Simulation summary

O at the Σ3 symmetric tilt boundary with (112) boundary plane and [1-10] tilt axis in fcc Ir, 1 solute atom per 0.72 nm² by RPBE (remark: only its sign in r2SCAN was checked against measurements) → solute-induced change in the work of separation per solute atom in the Rice-Wang model, solute staying where cleavage leaves it (negative = embrittling) -2.97 eV
Sb-doped Cu Σ5 (210)[001] symmetric tilt grain boundary (fcc), 1 solute atom per 0.86 nm² by PBEsol (remark: only its sign in r2SCAN was checked against measurements) → free-surface minus interface segregation energy per solute atom (Rice-Wang, negative = embrittling), with the most stable site on either fracture surface -1.27 eV
H at the Σ3 (111)[1-10] symmetric tilt grain boundary in bcc W, one solute atom per 0.70 nm² by RPBE (remark: only its sign in r2SCAN was checked against measurements) → free-surface minus interface segregation energy per solute atom (Rice-Wang, negative = embrittling), with the most stable site on either fracture surface -0.49 eV
Nb at the Σ11 (113)[1-10] symmetric tilt grain boundary in bcc Mo, 1 solute atom per 0.99 nm² by RPBE (remark: only its sign in r2SCAN was checked against measurements) → solute-induced change in the work of separation per solute atom in the Rice-Wang model, solute staying where cleavage leaves it (negative = embrittling) 0.44 eV
Ti solute at the Σ7(21-30)[0001] STGB in hcp Ru, 1 solute atom per 0.61 nm² by RPBE (remark: only its sign in r2SCAN was checked against measurements; the host has moments that may be an artifact) → free-surface minus interface segregation energy per solute atom (Rice-Wang, negative = embrittling), with the most stable site on either fracture surface 0.04 eV
P at the Mo(110)/Ru(0001) coincidence interface, solute coverage 1 atom per 1.05 nm², 15:16 coincidence cell, 24.7° rotation, Ru strained 3% and 0.9% by PBEsol (remark: the same calculation in r2SCAN missed its lab check; an idealized interface, with no sites tried inside the Ru) → change in Griffith work of interfacial separation per solute atom (Rice-Wang, negative if embrittling), solute on the ruthenium fracture surface -1.03 eV
Cl substituting for Al at the coincidence interface of RuAl(110) with Si-terminated 3C-SiC(111), one solute atom per 1.64 nm², matched at 13:20 surface cells, rotated by 16.1°, SiC strained by 0.8% and -1.3% by PBEsol (remark: the same calculation in r2SCAN missed its lab check; an idealized interface, with no sites tried inside the SiC; includes a transfer of charge that parted faces wouldn't have) → Rice-Wang embrittlement energy per solute atom, signed negative for embrittlers and positive for cohesion enhancers, solute ending up on the SiC fracture surface -1.62 eV
Cl substituting for Al at the coincidence interface of RuAl(110) with Ti-terminated TiN(111), one solute atom per 1.64 nm², matched at 13:21 surface cells, rotated by 11.3°, TiN strained by 1.7% and -1.2% by PBEsol (remark: the same calculation in r2SCAN missed its lab check; an idealized interface, with no sites tried inside the TiN; a lower, rearranged form isn't counted; the conductor would break within itself first) → Rice-Wang embrittlement energy per solute atom, signed negative for embrittlers and positive for cohesion enhancers, solute ending up on the TiN fracture surface -2.81 eV
P on a Co site at the Σ5 (310)[001] symmetric tilt grain boundary of CaF2-type CoSi2, 1 solute atom per 0.89 nm² by r²SCAN (remark: not checked against measurements; the host has moments that may be an artifact; the fracture surfaces are metastable) → free-surface minus interface segregation energy per solute atom (Rice-Wang, negative = embrittling), with the most stable site on either fracture surface -2.34 eV, solute-induced change in work of separation, with the solute at its most stable site on either fracture surface -0.42 J/m2, ΔE_seg,surf vs substitutional site in bulk CoSi2, most stable site on either fracture surface, negative if bound -2.93 eV
P-doped Rh Σ5 (310)[001] symmetric tilt grain boundary (fcc), 1 solute atom per 0.91 nm² by RPBE (remark: only its sign in r2SCAN was checked against measurements) → free-surface minus interface segregation energy per solute atom (Rice-Wang, negative = embrittling), with the most stable site on either fracture surface -0.67 eV
interstitial H at the Σ5 symmetric tilt grain boundary (310)[001] in Al3Sc with the L12 (Cu3Au) structure, 1 solute atom per 1.06 nm² by PBEsol (remark: not checked against measurements) → solute-induced change in the work of separation per solute atom in the Rice-Wang model, solute staying where cleavage leaves it (negative = embrittling) -0.06 eV
S substituting for Co at the coincidence interface of B20 CoSi(001) with Ta-terminated WC-type TaN(0001), one solute atom per 1.54 nm², with TaN strained -0.5% and -1.5% to fit a 8:21 surface-cell match at 0° rotation by r²SCAN (remark: this method missed its lab check; an idealized interface, with no sites tried inside the TaN; the host has moments that may be an artifact; the interface was relaxed in a higher electronic state; a lower, rearranged form on a fracture surface isn't counted; the conductor would break within itself first) → Rice-Wang embrittlement energy per solute atom, signed negative for embrittlers and positive for cohesion enhancers, solute ending up on the TaN fracture surface -4.62 eV, change in interfacial work of separation ΔW_sep per area, solute on the TaN side after fracture -0.48 J/m2
Al substituting for Ti at the (011) twin boundary in C54 TiSi2, one solute atom per 1.13 nm², with a the shortest axis and c the longest by PBEsol (remark: not checked against measurements; the fracture surfaces are metastable) → solute-induced change in the work of separation per solute atom in the Rice-Wang model, solute staying where cleavage leaves it (negative = embrittling) -1.93 eV
S at the Cu(111)/B1-TaN(111) CSL interface (Ta termination), one solute atom per 0.72 nm², with TaN strained -2.3% and -2.3% to fit a 13:9 surface-cell match at 13.9° rotation by RPBE (remark: the same calculation in r2SCAN missed its lab check; an idealized interface, with no sites tried inside the TaN; the partner has distorted; the conductor would break within itself first) → change in Griffith work of interfacial separation per solute atom (Rice-Wang, negative if embrittling), solute on the copper fracture surface -0.99 eV
interfacial Mg in the Cu(111)/two-layer graphene coincidence supercell, 1 solute per 0.66 nm², 12:13 surface-cell coincidence, twist 16.1°, graphene strain -1.5% and -1.5% by rev-vdW-DF2 (remark: the same calculation in r2SCAN missed its lab check; an idealized interface, with no sites tried inside the graphene) → change in Griffith work of interfacial separation per solute atom (Rice-Wang, negative if embrittling), solute on the copper fracture surface -0.07 eV
Si-site Al at the coincidence heterointerface of CoSi2(111) (Si termination) with Si3N4(0001) (β phase), one solute atom per 0.49 nm², with Si3N4 strained -1.2% and -1.2% to fit a 4:1 surface-cell match at 0° rotation by r²SCAN (remark: this method missed its lab check; an idealized interface, with no sites tried inside the Si3N4; the fracture surfaces are metastable) → Rice-Wang embrittlement energy per solute atom, signed negative for embrittlers and positive for cohesion enhancers, solute ending up on the CoSi2 fracture surface 0.29 eV, change in interfacial work of separation ΔW_sep per area, solute on the CoSi2 side after fracture 0.09 J/m2
tetragonal WSi2(110)/TiN(111) CSL heterointerface (N-terminated TiN) with interstitial C, one solute atom per 0.71 nm², with TiN strained 1.2% and 0.4% to fit a 4:9 surface-cell match at 0.2° rotation by r²SCAN (remark: this method missed its lab check; an idealized interface, with no sites tried inside the TiN) → Rice-Wang embrittlement energy per solute atom, signed negative for embrittlers and positive for cohesion enhancers, solute ending up on the TiN fracture surface 0.27 eV, change in interfacial work of separation ΔW_sep per area, solute on the TiN side after fracture 0.06 J/m2
Si at the coincidence interface of Rh(111) with N-terminated WC-type TaN(0001), one solute atom per 1.00 nm², matched at 16:13 surface cells, rotated by 13.9°, TaN strained by 1.5% and 1.5% by RPBE (remark: the same calculation in r2SCAN missed its lab check; an idealized interface, with no sites tried inside the TaN; the fracture surfaces are metastable) → change in Griffith work of interfacial separation per solute atom (Rice-Wang, negative if embrittling), solute on the rhodium fracture surface -0.24 eV
Co on a Cu site at the Σ5 (310)[001] symmetric tilt grain boundary of θ-phase CuAl2, 1 solute atom per 0.91 nm² by PBEsol (remark: not checked against measurements) → free-surface minus interface segregation energy per solute atom (Rice-Wang, negative = embrittling), with the most stable site on either fracture surface 0.03 eV
H interstitial at the coincidence-lattice interface between Al3Sc(111) and Ti-terminated TiN(111), one solute atom per 0.87 nm², with TiN strained -3.4% and -3.4% to fit a 1:4 surface-cell match at 0° rotation by PBEsol (remark: the same calculation in r2SCAN missed its lab check; an idealized interface, with no sites tried inside the TiN; the conductor would break within itself first) → Rice-Wang embrittlement energy per solute atom, signed negative for embrittlers and positive for cohesion enhancers, solute ending up on the TiN fracture surface -0.64 eV
Al at the Ru/TiN coincidence phase boundary, (0001) plane of Ru against the Ti-terminated (111) plane of TiN, one solute atom per 1.01 nm², with TiN strained 0.3% and 0.3% to fit a 16:13 surface-cell match at 13.9° rotation by PBEsol (remark: the same calculation in r2SCAN missed its lab check; an idealized interface, with no sites tried inside the TiN; the conductor would break within itself first) → change in Griffith work of interfacial separation per solute atom (Rice-Wang, negative if embrittling), solute on the ruthenium fracture surface -0.78 eV
interfacial Sn in the Cu(111)/Al2O3(0001) coincidence interface (alpha polymorph of Al2O3, O-terminated), one solute atom per 0.72 nm², with Al2O3 strained -4.2% and -4.2% to fit a 13:4 surface-cell match at 13.9° rotation by RPBE (remark: the same calculation in r2SCAN missed its lab check; an idealized interface, with no sites tried inside the Al2O3; the host has moments that may be an artifact; a lower, rearranged form isn't counted; the conductor would break within itself first; the fracture surfaces are metastable; the bare oxygen-rich face may have a lower form) → change in Griffith work of interfacial separation per solute atom (Rice-Wang, negative if embrittling), solute on the copper fracture surface 0.14 eV
As on the Si site at the (114)[1-10] symmetric tilt grain boundary in C11b WSi2, 1 solute atom per 0.82 nm² by PBEsol (remark: not checked against measurements) → solute-induced change in the work of separation per solute atom in the Rice-Wang model, solute staying where cleavage leaves it (negative = embrittling) -0.28 eV
Al3Sc(111)/SiO2(0001) coincidence interface (α-quartz, O-terminated), S on Sc site, one solute atom per 0.87 nm², with SiO2 strained 1.7% and 1.7% to fit a 3:4 surface-cell match at 30° rotation by RPBE (remark: the same calculation in r2SCAN missed its lab check; an idealized interface, with no sites tried inside the SiO2; the partner has distorted; a lower structure may exist; the conductor would break within itself first; the fracture surfaces are metastable; the bare oxygen-rich face may have a lower form) → Rice-Wang embrittlement energy per solute atom, signed negative for embrittlers and positive for cohesion enhancers, solute ending up on the Al3Sc fracture surface -0.23 eV
Zn at the coincidence interface of Cu(111) with Ru(0001), one solute atom per 0.72 nm², matched at 13:12 surface cells, rotated by 16.1°, Ru strained by -2.7% and -2.7% by PBEsol (remark: the same calculation in r2SCAN missed its lab check; an idealized interface, with no sites tried inside the Ru; the conductor would break within itself first) → change in Griffith work of interfacial separation per solute atom (Rice-Wang, negative if embrittling), solute on the ruthenium fracture surface 0.25 eV
Cl substituting for Si at the coincidence interface of Si-terminated CoSi2(111) with Si-terminated 3C-SiC(111), one solute atom per 1.10 nm², matched at 9:13 surface cells, rotated by 13.9°, SiC strained by 1.5% and 1.5% by RPBE (remark: the same calculation in r2SCAN missed its lab check; an idealized interface, with no sites tried inside the SiC; includes a transfer of charge that parted faces wouldn't have) → Rice-Wang embrittlement energy per solute atom, signed negative for embrittlers and positive for cohesion enhancers, solute ending up on the SiC fracture surface -3.22 eV
Zn at the Ru(0001)/Si-terminated 3C-SiC(111) coincidence interface, one solute atom per 0.76 nm², with SiC strained 1.4% and 1.4% to fit a 4:3 surface-cell match at 30° rotation by RPBE (remark: the same calculation in r2SCAN missed its lab check; an idealized interface, with no sites tried inside the SiC; includes a transfer of charge that parted faces wouldn't have) → Rice-Wang embrittlement energy per solute atom, signed negative for embrittlers and positive for cohesion enhancers, solute ending up on the SiC fracture surface -0.94 eV
H at the Mo(110)/TiN(001) coincidence interface, one solute atom per 0.84 nm², with TiN strained -1.9% and -4.1% to fit a 12:10 surface-cell match at 26.2° rotation by PBEsol (remark: the same calculation in r2SCAN missed its lab check; an idealized interface, with no sites tried inside the TiN; the fracture surfaces are metastable) → change in Griffith work of interfacial separation per solute atom (Rice-Wang, negative if embrittling), solute on the molybdenum fracture surface -0.51 eV
Al substituting for Ti at the coincidence interface of C54 TiSi2(001) with Si-terminated 3C-SiC(111), one solute atom per 0.59 nm², matched at 3:7 surface cells, rotated by 10.7°, SiC strained by 1.6% and 1%, with a the shortest axis and c the longest by RPBE (remark: the same calculation in r2SCAN missed its lab check; an idealized interface, with no sites tried inside the SiC) → Rice-Wang embrittlement energy per solute atom, signed negative for embrittlers and positive for cohesion enhancers, solute ending up on the TiSi2 fracture surface -0.78 eV
Co at the Ru(0001)/N-terminated WC-type TaN(0001) coincidence interface, one solute atom per 1.01 nm², with TaN strained 2.2% and 2.2% to fit a 16:13 surface-cell match at 13.9° rotation by r²SCAN (remark: this method missed its lab check; an idealized interface, with no sites tried inside the TaN; the fracture surfaces are metastable) → change in Griffith work of interfacial separation per solute atom (Rice-Wang, negative if embrittling), solute on the ruthenium fracture surface 0.24 eV, solute-induced change in work of separation, with the solute on the Ru side after fracture 0.04 J/m2
interstitial B at a Σ5 (310)[001] symmetric tilt grain boundary in C1-structured NiSi2, 1 solute atom per 0.92 nm² by PBEsol (remark: not checked against measurements; the fracture surfaces are metastable; the cut leaves faces that lie above the crystal's plain ones) → free-surface minus interface segregation energy per solute atom (Rice-Wang, negative = embrittling), with the most stable site on either fracture surface -0.21 eV
interfacial H at coincident Cu(111)/w-AlN(0001) (Al-terminated), one solute atom per 0.72 nm², with AlN strained -2.2% and -2.2% to fit a 13:9 surface-cell match at 13.9° rotation by r²SCAN (remark: this method missed its lab check; an idealized interface, with no sites tried inside the AlN; the conductor would break within itself first) → change in Griffith work of interfacial separation per solute atom (Rice-Wang, negative if embrittling), solute on the copper fracture surface -0.42 eV, solute-induced change in work of separation, with the solute on the Cu side after fracture -0.09 J/m2